{"compound": "anatase (titania)", "system": "vanadium dopant on a Ti site, charge +2, spin 1/2, about C1 symmetry, nucleus: Ti with 6 O at 1.84 to 2.07 Å, 2.07 Å from the atom with the most spin", "method": "DD-PBE0 on HSE06 geometries", "remark": "hardly checked against measurements for such a metal; a lower, rearranged state exists", "⁴⁷Ti Fermi contact term a_iso [MHz]": 2.87, "⁴⁷Ti anisotropic hyperfine coupling b (A∥ = a + 2b) [MHz]": -0.18}
{"compound": "cubic Sc2O3", "space_group": "Ia-3", "system": "N on O's site next to a vacancy of Sc, in its lowest form at each charge", "method": "HSE", "remark": "not checked against measurements", "change in defect formation energy at -1.5% volumetric strain under hydrostatic deformation, charge state +4, Fermi level at the VBM [meV]": 188, "change in defect formation energy at +1.5% volumetric strain under hydrostatic deformation, charge state +4, Fermi level at the VBM [meV]": -210, "ΔE_form (-1% strain, uniaxial stress ∥ [110], q = +4, E_F at VBM, most stable orientation) [meV]": 52, "ΔE_form (+1% strain, uniaxial stress ∥ [110], q = +4, E_F at VBM, most stable orientation) [meV]": -73}